Calculated properties

PET-OMAD-S (machine-learned potential) gives SnGeSi4 (Cm, #8) an atomic volume of 22.5 Å^3/atom.

DFT (LDA) predicts that the (11-20) surface plane of ordered MgS0.25Se0.75 (P-6m2, #187) (4.5 Å film) has a conduction band minimum below the vacuum level of 3.60 eV.